Task: estimate the PBE0-D3(BJ) result for the gas-phase reaction ZrI4 → ZrI3 + I (remark: not checked against measurements).
Answer: ΔH$_{r}$(T = 298 K) 327.2 kJ mol⁻¹ and reaction entropy at 298 K and 1 bar 150 J/(mol K)

Q: What does optB88-vdW//r2SCAN+rVV10 give for the reaction O-[C3H9Si]* + Mo(NMe2)4 → O-Mo(NMe2)3* + [C3H9Si]NMe2 (Mo(NMe2)4 = tetrakis(dimethylamido)molybdenum) at a full inhibitor layer of (dimethylamino)trimethylsilane (bound by SiMe3(NMe2) + H* → SiC3H9* + C2H7N; 2.7 per nm²), less one molecule per cell, on amorphous Al$_{2}$O$_{3}$ film surface with an areal OH density of 7.2/nm² (A = 1.11 nm² per cell) (remark: not checked against measurements; an unconfirmed saddle; one patch of a glass that a learned potential made; the slab has a lower form)?
A: The saddle-point energy relative to the isolated reactants is 0.85 eV and the energy barrier with respect to the adsorbed state is 2.03 eV.

Q: What does RPBE-D3(0) on r2SCAN+rVV10 geometries give for one CH4 molecule on free-standing monolayer h-BN with a triangular nine-atom hole (six B and three N) whose 9 rim atoms each carry one H (remark: r2SCAN+rVV10 missed its lab check on the few such cases measured; partly strain, at r2SCAN+rVV10's lattice constant)?
A: The saddle-point energy for passage through the sheet, referenced to the gas phase is 0.003 eV and the diffusion barrier through the sheet, starting from the physisorption site is 0.219 eV.

Q: What does r2SCAN-D4/SMD//B3LYP-D4 give for wet-chemical scission of the aluminum silicate model compound Al(OH)$_{2}$(H$_{2}$O)–OSi(OH)$_{3}$ at its Al–O linkage by HF combined with H$_{3}$O⁺ in aqueous medium (3 additional explicit water molecules, 1 M preassociated etchant, incoming ligand binds to the metal first) (remark: this method missed its lab check; the metal has fewer neighbors than in many solids, so may react far more easily than its film; the metal may hold too few waters; ωB97M-V's barriers on metals are below measured ones; forms with a further bridge, which can be much lower, were left out)?
A: The Gibbs free energy barrier at 25 °C (largest rise from the reactants or any preceding minimum) is 69.4 kJ mol⁻¹ and the common logarithm of the transition-state theory (TST) rate per bond per second with 1 molar pre-associated etchant at 25 °C is 0.6.

Task: estimate the LDA result for monoclinic P21/c Hf$_{0.5}$Zr$_{0.5}$O$_{2}$ with 6.25% cation-site Lu doping and 1.56% of O sites vacant for charge compensation (ε$_{xx}$ = ε$_{yy}$ = +2% referred to the polar phase's (001) plane, this phase's own lowest-energy orientation, one SQS realization, Hf$_{15}$Zr$_{15}$Lu$_{2}$O$_{63}$) (remark: not checked against measurements).
Answer: theoretical energy gap (counting any defect levels) 3.35 eV

Q: What does r2SCAN give for an O atom (bonded to 3 Ga; 1.56 Å from the defect) at an O vacancy holding two H (charge +2; as one H on metal and a hydroxyl; the missing O was bonded to 4 Ga; nearest metals Ga at 1.8 Å, Ga at 2.1 Å, Ga at 2.2 Å, Ga at 2.4 Å and Ga at 3.3 Å) in amorphous Ga$_{2}$O$_{3}$ (remark: such values missed their lab check; a learned potential made the glass)?
A: The ¹⁷O quadrupolar coupling constant C_Q is 4.40 MHz and the electric field gradient asymmetry parameter is 0.44.

Q: What does PBEsol give for wurtzite-type Al$_{0.75}$Sc$_{0.25}$N containing Hf at 6.25% of cation sites and charge-balancing cation vacancies at 2.08% of cation sites (relaxed lattice parameters and positions (zero stress), one Al$_{32}$Sc$_{12}$Hf$_{3}$N$_{48}$ SQS, no configurational averaging) (remark: not checked against measurements)?
A: The a is 3.282 Å and the lattice constant c is 4.902 Å.

Q: What does HSE06-D3(BJ)//r2SCAN+rVV10 give for the etch step (*O)2SiCl2 + HF(g) → (*O)SiCl2F + *OH (HF breaking the Si-O back bond; once the site has reacted with 1 HCl) on a-SiO$_{2}$ with 4.1 surface OH sites per nm² (cleavage of the 1.61 Å bond of the Si initially coordinated by O at 1.60 and 1.61 Å and Cl at 2.02 and 2.04 Å, cell area 1.45 nm²) (remark: r2SCAN+rVV10 missed its lab check on barriers; one patch of a glass that a learned potential made; one site of one small amorphous model; the surface is metastable, as it has a lower form)?
A: The reaction barrier measured from the adsorbed initial state is 1.52 eV, the ΔE$_{TS}$ vs. isolated reactants is 0.90 eV and the activation energy of the reverse reaction is 1.50 eV.

Q: What does ωB97X-D3(BJ) give for the transition state of the gas-phase reaction Hf(CH3O)3Cp + cyclo[OSiH2OSiH2OSiH2] → Hf(OSiH2OSiH2OSiH2OCH3)(CH3O)2Cp (singlet path; second reactant: a molecular model of a siloxane ring of three Si; surface modeled: silica)?
A: The forming Si–O bond length is 1.82 Å and the Mayer bond order between the bond-forming Si and O atoms is 0.68.

Q: What does LAK on r2SCAN geometries give for a Ga atom (neighbours O at 1.83, 1.84 and 1.85 Å; H at 1.62 Å; nearest metal Ga at 3.08 Å; 1.62 Å from the defect) at an O vacancy holding one H (charge -1; as H on metal; the missing O was bonded to 2 Ga and 1 Zn; nearest metals In at 1.8 Å, Zn at 2.1 Å, Ga at 2.7 Å, In at 3.0 Å and Ga at 3.1 Å) in amorphous In-Ga-Zn oxide (In:Ga:Zn = 1:1:2) (remark: such values missed their lab check; a learned potential made the glass; it may ionize in a larger cell; metals trap two of the electrons, and in HSE06 such forms are almost never as stable as charge +1)?
A: The ⁷¹Ga quadrupolar coupling constant C_Q is -13.3 MHz and the electric field gradient asymmetry parameter is 0.55.

Task: estimate the r2SCAN result for an O atom (bonded to 1 In and 3 Ga; to 1 In and 2 Ga without the defect; 3.81 Å from the defect) at interstitial H (charge -1; as a hydroxyl; nearest metals Ga at 2.4 Å, Zn at 2.5 Å, Zn at 2.5 Å, Ga at 2.8 Å and In at 3.0 Å) in amorphous 1:4:1 indium-gallium-zinc oxide (remark: not checked against measurements; a learned potential made the glass; it may ionize in a larger cell; metals trap two of the electrons, and in HSE06 such forms are almost never as stable as charge +1; without the cell's charged background, about 0.2 eV higher per unit of positive charge; with the core hole its sign may differ).
Answer: initial-state O 1s binding energy relative to the average for oxygen in the defect-free film 0.01 eV and O 1s binding energy shift in the initial-state approximation, relative to the same atom without the defect 0.09 eV

Task: estimate the r2SCAN+rVV10 on rescaled rev-vdW-DF2 geometries result for a layer of atomic N on the Ir(111) surface (10.3 × 10¹⁴ N atoms/cm²) (remark: the same calculation in rev-vdW-DF2 missed its lab check on pure metals; metastable, as a structure with two adatoms bonded lies lower).
Answer: mean adsorption energy per N atom (N taken from gaseous NH3 minus 3/2 H2, negative if exothermic) 1.35 eV

Q: What does r2SCAN+rVV10 on rescaled rev-vdW-DF2 geometries give for W in place of one Ti atom in the top plane of the Si/Ti-terminated C54-TiSi2(131) surface (axis convention a < b < c) (remark: the same calculation in rev-vdW-DF2 missed its lab check on pure metals)?
A: The reaction energy ΔE for host + W(s) → W-substituted host + Ti(s) is 1.32 eV and the segregation energy ΔE$_{seg}$ referenced to a like site 4.6 Å beneath the surface (negative values favour this site) is 0.71 eV.

Task: estimate the CCSD(T)//ωB97X-D3(BJ) result for gaseous Ru(OH) (name: hydroxoruthenium) (remark: not checked against measurements).
Answer: vertical IE 7.67 eV and first adiabatic ionization energy 7.59 eV

Task: estimate the CCSD(T)//ωB97X-D3(BJ) result for the gas-phase dissociation BMe(NH3) → BMe + NH3 (remark: not checked against measurements).
Answer: dissociation energy at 0 K 0.27 eV

Q: What does PBE0-D3(BJ)//ωB97X-D3(BJ) give for the gas-phase reaction e + SiS$_{2}$ → SiS + S⁺ + 2e (remark: not checked against measurements)?
A: The thermochemical onset at 0 K is 13.96 eV.

Q: What does rev-vdW-DF2 give for the surface-bound C atom on the Si-terminated IrSi(011) slab (axes b < a < c, 1.3 C atoms/nm², most stable site) (remark: this method missed its lab check on pure metals)?
A: The adsorption energy of carbon with respect to gaseous CH$_{4}$ less 2 H$_{2}$ (negative values are exothermic) is 2.77 eV.

Task: estimate the RPBE on rescaled rev-vdW-DF2 geometries result for Sn in place of one Mo atom 4.0 Å below the stepped Mo(321) surface (remark: the same calculation in rev-vdW-DF2 missed its lab check on pure metals).
Answer: E$_{sub}$ (Sn replacing Mo, solid α-Sn and solid Mo references) 0.82 eV

Q: What does RPBE on rescaled PBEsol geometries give for the (1 1 $\bar{1}$)-oriented surface of WSi$_{2}$ (C11b structure, unreconstructed, vicinal to (110), lowest-energy edge termination in PBEsol at midway chemical potentials, whose least coordinated atom is Si with 5 neighbours, with 1 more Si atom per period than the crystal and its terraces would have) (remark: not checked against measurements)?
A: The work function φ is 4.28 eV.

Q: What does PBEsol give for boron replacing phosphorus in B3 AlP (in the q = -2 charge state)?
A: The B–Al interatomic distance (4 closest Al neighbours) is 2.06 Å and the B–Al bond-stretching force constant (4 nearest Al neighbours) is 8.6 eV/Å².

Task: estimate the LAK with a full core hole on r2SCAN geometries result for the mean spectrum of 8 random O atoms in a-InGaZnO$_{4}$ (cooling rate 3 K/ps) (quenched sample no. 2, free of defects, convolved with a 1 eV broadening function, energies calibrated on the observed peak of ZnO) (remark: not checked against measurements; a learned potential made the glass).
Answer: O K-edge XAS peak cross-section (1st of 2 peaks) 0.95 Mb and O K-edge XAS peak cross-section (peak 2 of 2) 0.77 Mb

Q: What does r2SCAN+rVV10 give for Ge at the Se site of monolayer GeSe in its puckered, phosphorene-type phase (free-standing) (remark: the same atoms are lower as another defect; not checked against measurements)?
A: The formation energy when neutral (from diamond-structure Ge and solid Se) is 2.18 eV, the formation energy of the neutral defect under Ge-rich conditions is 2.01 eV and the formation energy of the neutral defect under Se-rich conditions is 2.35 eV.

Task: estimate the optB88-vdW//rev-vdW-DF2 result for the dissociation of Al(acac)Cl* into Al(acac)* and Cl* on Al/Rh-terminated RhAl(110) (acac: acetylacetonate) (remark: the same calculation in rev-vdW-DF2 missed its lab check).
Answer: forward activation barrier from the adsorbed reactant 0.47 eV

Task: estimate the PBE0-D3(BJ)/SMD//B3LYP-D4 result for the aqueous cleavage of the Si-O bond of Si(OSiH3)2(OH)-OSiH3 (a cluster model of SiO2) by water (helped by acetic acid) (3 additional explicit water molecules, 1 M etchant, associative mechanism) (remark: this method missed its lab check).
Answer: Gibbs free energy barrier at 25 °C (largest rise from the reactants or any preceding minimum) 80.3 kJ mol⁻¹ and log10(k$_{Eyring}$/s⁻¹) per bond at 25 °C with 1 mol/L etchant -1.3

Task: estimate the LAK on r2SCAN geometries result for an In atom (bonded to 5 O; 3.79 Å from the defect) at interstitial H (charge -1; as H on metal; nearest metals In at 1.9 Å, In at 1.9 Å, In at 2.6 Å, In at 2.6 Å and In at 3.8 Å) in amorphous In$_{2}$O$_{3}$ (remark: such values missed their lab check, which had only other elements; a learned potential made the glass; usually not the lowest form at this charge).
Answer: ¹¹⁵In NQCC (C_Q) -354 MHz

Q: What does HSE06 give for a Si atom (bonded to 1 O at 1.63 Å, 1 F at 1.64 Å and 2 Si at 2.33 to 2.34 Å; bonded to the added F; 1.3 Å into the Si from the interface) at a regular Si-Si bond with added 2 F (charge 0; 1.3 Å into the Si from the interface) in a stack of nitrided SiO2 on Si(001) (remark: one small model of the interface)?
A: The Si IAO charge (ground state) is 1.09 e.

Q: What does PBEsol on r2SCAN geometries give for an extra Na atom in borosilicate glass with four B to 15 Si (charge +1, Fermi level at mid-gap, mean over cells' lowest sites) (remark: not checked against measurements; the glass is a bond-switching model)?
A: The incorporation energy with respect to bulk Na is -1.52 eV and the solution energy (atomic Na reference) is -2.68 eV.

Q: What does HSE06 give for a carbon dangling bond back-bonded to three silicon atoms near the interface of SiO$_{2}$ with the (1$\bar{1}$00) face of 4H-SiC (0.2 Å into the 4H-SiC from interface 1, total charge 0, reaction: C• + H2 → C-H + H) (remark: one path at one site in one model; this method missed its lab check)?
A: The initial-state energy relative to the isolated neutral dangling bond and gas-phase H$_{2}$ is 0.03 eV, the apparent activation energy relative to the separated neutral dangling bond and gas-phase H$_{2}$ is 0.53 eV, the relative energy of the final state (zero: separated neutral dangling bond and H$_{2}$ gas molecule) is 0.03 eV and the reaction energy from isolated reactants to isolated products is 0.00 eV.

Task: estimate the r2SCAN result for an In atom (bonded to 6 O; 3.38 Å from the defect) at an O vacancy (charge +2; the missing O was bonded to 4 In; nearest metals In at 2.1 Å, In at 2.3 Å, In at 2.3 Å, In at 2.6 Å and Zn at 3.0 Å) in indium zinc oxide (amorphous, 1 In per 1 Zn) (remark: such values missed their lab check, which had only other elements; a learned potential made the glass).
Answer: ¹¹⁵In NQCC (C_Q) 121 MHz and electric field gradient asymmetry parameter 0.80

Task: estimate the r2SCAN on r2SCAN+rVV10 geometries result for a free-standing (111) film of 5 cation layers cut from cubic (Fm-3m) HfO2 (with 2 H2O taken up on each face per 44 Å² cell) (remark: the same calculation in r2SCAN+rVV10 missed its lab check; the film left that phase as it relaxed, and what it became depends on the search; the bare film was held to its symmetry).
Answer: adsorption energy per H$_{2}$O relative to the bare film (negative if favorable) -1.651 eV

Q: What does r2SCAN + Landauer transport give for the (31-44) twin boundary in hcp Ru (remark: this method missed its lab check)?
A: The area-specific resistance is 0.604 fΩ m², the R̄ is 50.1 % and the area-normalized Landauer conductance is 0.8291 ×10¹⁵ S/m².

Q: What does CCSD(T)//ωB97X-D3(BJ) give for the gas-phase dissociative ionization e⁻ + MoMeF2 → MoF2 + CH3⁺ + 2 e⁻ (remark: not checked against measurements)?
A: The thermochemical onset at 0 K is 12.41 eV.